- fully OH-covered 4H-SiC(0001) with one OH on each top Si site, Mo(CO)6 adsorbed, simulation cell cross-section 0.98 nm²: transition-state theory on HSE06-D3(BJ)//r2SCAN+rVV10 (remark: not checked against measurements; on the hexagonally stacked one of this polytype's two terraces) log10 of the rate constant of molecular desorption in s⁻¹ (150 °C) 12.6
- bare W(110), methoxo(methyl)bis(methylcyclopentadienyl)hafnium adsorbed on a full inhibitor layer of (dimethylamino)trimethylsilane (bound by SiMe3(NMe2) → SiC5H14N* + ½ H2; 2.0 per nm²), 1.48 nm² cell: transition-state theory on r2SCAN+rVV10 (remark: not checked against measurements; with estimated vibrations) log10 of the rate constant of molecular desorption in s⁻¹ (150 °C) 12.9
- methylated amorphous SiO2 (a model of SiOCH), with 2.8 Si-CH3 and 1.4 OH per nm², TaCl5 adsorbed on a full inhibitor layer of (dimethylamino)trimethylsilane (bound by SiMe3(NMe2) + H* → SiC3H9* + C2H7N; 0.7 per nm²), 1.45 nm² cell: transition-state theory on HSE06-D3(BJ)//r2SCAN+rVV10 (remark: not checked against measurements; one patch of a glass that a learned potential made; the slab may have a lower form; with estimated vibrations) log10 of the rate constant of molecular desorption in s⁻¹ (250 °C) 11.1, log10 of the rate constant of molecular desorption in s⁻¹ (400 °C) 12.3, log10 of the rate constant of molecular desorption in s⁻¹ (550 °C) 13.1
- amorphous Si3N4 film surface with NH2 and NH site densities of 4.3 and 4.3 nm⁻², respectively, bis(2,4-dimethylpentadienyl)ruthenium adsorbed on a full inhibitor layer of acetic acid (bound by AcOH + NH2* → C2H3O2* + NH3; 4.3 per nm²), less one molecule per cell,, simulation cell cross-section 1.16 nm²: transition-state theory on rev-vdW-DF2//r2SCAN+rVV10 (remark: not checked against measurements; one patch of a glass that a learned potential made; the slab has a lower form; with estimated vibrations) log10 of the rate constant of molecular desorption in s⁻¹ (150 °C) 11.8
- clean ruthenium (0001) surface, (2,4-dimethylpentadienyl)(ethylcyclopentadienyl)ruthenium adsorbed on a full inhibitor layer of 3-hexyne (bound by hexyne → C6H9* + ½ H2; 3.2 per nm²), less one molecule per cell,, simulation cell cross-section 1.57 nm²: transition-state theory on optB88-vdW//r2SCAN+rVV10 (remark: not checked against measurements; with estimated vibrations) log10 of the rate constant of molecular desorption in s⁻¹ (150 °C) 10.7, log10 of the rate constant of molecular desorption in s⁻¹ (250 °C) 12.3
- bare Mo(110), tetrakis(dimethylamido)hafnium adsorbed on a full inhibitor layer of bis(dimethylamino)dimethylsilane (bound by SiMe2(NMe2)2 → SiC6H17N2* + ½ H2; 2.0 per nm²), 1.54 nm² cell: transition-state theory on optB88-vdW//r2SCAN+rVV10 (remark: not checked against measurements; with estimated vibrations) log10 of the rate constant of molecular desorption in s⁻¹ (150 °C) 10.2, log10 of the rate constant of molecular desorption in s⁻¹ (250 °C) 11.9, log10 of the rate constant of molecular desorption in s⁻¹ (350 °C) 13.1
- clean copper (111) surface, tetrakis(dimethylamido)zirconium adsorbed on a full inhibitor layer of acetylacetone (enol) (bound by Hacac → C5H7O2* + ½ H2; 2.7 per nm²), simulation cell cross-section 1.48 nm²: transition-state theory on optB88-vdW//r2SCAN+rVV10 (remark: not checked against measurements; with estimated vibrations) log10 of the rate constant of molecular desorption in s⁻¹ (150 °C) 9.6, log10 of the rate constant of molecular desorption in s⁻¹ (250 °C) 11.4, log10 of the rate constant of molecular desorption in s⁻¹ (350 °C) 12.6
- H-terminated Si(100)-(2×1), one H per surface dimer atom, bis(ethylcyclopentadienyl)ruthenium adsorbed on a full inhibitor layer of butylphosphonic acid (bound by BuPO3H2 + H* → PC4H10O3* + H2; 5.1 per nm²), simulation cell cross-section 1.18 nm²: transition-state theory on optB88-vdW//r2SCAN+rVV10 (remark: not checked against measurements; with estimated vibrations) log10 of the rate constant of molecular desorption in s⁻¹ (150 °C) 9.6, log10 of the rate constant of molecular desorption in s⁻¹ (250 °C) 11.2, log10 of the rate constant of molecular desorption in s⁻¹ (350 °C) 12.3
- amorphous Ta2O5 with 4.7 OH per nm², tricarbonyl(trimethylenemethane)ruthenium adsorbed on a full inhibitor layer of aniline (bound by aniline + OH* → C6H6N* + H2O; 3.9 per nm²), 1.27 nm² cell: transition-state theory on r2SCAN+rVV10 (remark: not checked against measurements; one patch of a glass that a learned potential made; the slab has a lower form; with estimated vibrations) log10 of the rate constant of molecular desorption in s⁻¹ (150 °C) 12.1
- Ge(100)-(2×1), with one H on each dimer atom, Ge2H6 adsorbed, 1.28 nm² cell: transition-state theory on r2SCAN+rVV10 (remark: not checked against measurements) log10 of the rate constant of molecular desorption in s⁻¹ (150 °C) 12.5
- OH-terminated amorphous TiO2 (4.1 OH nm⁻²), tetrakis(dimethylamido)hafnium adsorbed on a full inhibitor layer of acetic acid (bound by AcOH + OH* → C2H3O2* + H2O; 4.1 per nm²), less one molecule per cell,, simulation cell cross-section 1.46 nm²: transition-state theory on r2SCAN+rVV10 (remark: not checked against measurements; one patch of a glass that a learned potential made; with estimated vibrations) log10 of the rate constant of molecular desorption in s⁻¹ (150 °C) 11.6
- OH-terminated amorphous Al2O3 (7.2 OH nm⁻²), MoO2Cl2 adsorbed on a full inhibitor layer of dichlorodimethylsilane (bound by SiMe2Cl2 + H* → SiC2H6Cl* + HCl; 3.6 per nm²), simulation cell cross-section 1.11 nm²: transition-state theory on optB88-vdW//r2SCAN+rVV10 (remark: not checked against measurements; one patch of a glass that a learned potential made; the slab has a lower form; with estimated vibrations) log10 of the rate constant of molecular desorption in s⁻¹ (250 °C) 12.6
- amorphous WO3 with 4.1 OH/nm² (model of the native oxide on W), tricarbonyl(trimethylenemethane)ruthenium adsorbed on a full inhibitor layer of trimethoxy(propyl)silane (bound by Si(nPr)(OMe)3 + H* → SiC5H13O2* + CH4O; 2.0 per nm²), simulation cell cross-section 1.46 nm²: transition-state theory on optB88-vdW//r2SCAN+rVV10 (remark: not checked against measurements; one patch of a glass that a learned potential made; with estimated vibrations) log10 of the rate constant of molecular desorption in s⁻¹ (150 °C) 10.2, log10 of the rate constant of molecular desorption in s⁻¹ (250 °C) 11.6, log10 of the rate constant of molecular desorption in s⁻¹ (350 °C) 12.5
- model native oxide of Mo: a-MoO3, 4.1 OH nm⁻², tetrakis(tert-butoxo)hafnium adsorbed, simulation cell cross-section 1.46 nm²: transition-state theory on rev-vdW-DF2//r2SCAN+rVV10 (remark: not checked against measurements; one patch of a glass that a learned potential made) log10 of the rate constant of molecular desorption in s⁻¹ (150 °C) 11.1
- amorphous Si2N2O with 1.7 NH2, 3.4 OH and 3.4 NH per nm², MoO2Cl2 adsorbed on a full inhibitor layer of (dimethylamino)trimethylsilane (bound by SiMe3(NMe2) + H* → SiC3H9* + C2H7N; 2.5 per nm²), 1.18 nm² cell: transition-state theory on optB88-vdW//r2SCAN+rVV10 (remark: not checked against measurements; one patch of a glass that a learned potential made; the slab has a lower form; with estimated vibrations) log10 of the rate constant of molecular desorption in s⁻¹ (250 °C) 12.5
- Cl/Si0.5Ge0.5(100)-(2×1) (two Cl per dimer, one on each atom), methylsilane adsorbed, simulation cell cross-section 1.22 nm²: transition-state theory on HSE06-D3(BJ)//r2SCAN+rVV10 (remark: not checked against measurements; one random arrangement of the alloy) log10 of the rate constant of molecular desorption in s⁻¹ (150 °C) 12.9
- bare Co(0001), MoO2Cl2 adsorbed on a full inhibitor layer of butanethiol (bound by BuSH → C4H9S* + ½ H2; 6.1 per nm²), 1.47 nm² cell: transition-state theory on r2SCAN+rVV10 (remark: not checked against measurements; with estimated vibrations) log10 of the rate constant of molecular desorption in s⁻¹ (250 °C) 12.6
- bare C54 TiSi2(001) surface, tricarbonyl(trimethylenemethane)ruthenium adsorbed on a full inhibitor layer of butanethiol (bound by BuSH → C4H9S* + H*; 5.1 per nm²), simulation cell cross-section 1.57 nm²: transition-state theory on optB88-vdW//r2SCAN+rVV10 (remark: not checked against measurements; the slab has a lower form; with estimated vibrations) log10 of the rate constant of molecular desorption in s⁻¹ (150 °C) 12.2
- OH-terminated amorphous HfO2 (6.7 OH nm⁻²), inhibitor layer of pyridine (bound by pyridine → pyridine*), A = 1.19 nm², θ = 0.8 molecules nm⁻²: transition-state theory on r2SCAN+rVV10 (remark: this method missed its lab check on layers' densities and losses; one patch of a glass that a learned potential made; this layer may not form) log10 of the rate constant of molecular desorption in s⁻¹ (150 °C) 2.2, log10 of the rate constant of molecular desorption in s⁻¹ (250 °C) 5.1, log10 of the rate constant of molecular desorption in s⁻¹ (350 °C) 7.0, log10 of the rate constant of molecular desorption in s⁻¹ (450 °C) 8.3
- bare TiN(100), tricarbonyl(cycloheptatriene)molybdenum adsorbed on a full inhibitor layer of butanethiol (bound by BuSH → C4H9S* + ½ H2; 5.6 per nm²), less one molecule per cell,, 1.78 nm² cell: transition-state theory on optB88-vdW//r2SCAN+rVV10 (remark: not checked against measurements; the reference layer relaxed to a lower form; with estimated vibrations) log10 of the rate constant of molecular desorption in s⁻¹ (150 °C) 10.5, log10 of the rate constant of molecular desorption in s⁻¹ (250 °C) 12.0, log10 of the rate constant of molecular desorption in s⁻¹ (350 °C) 12.9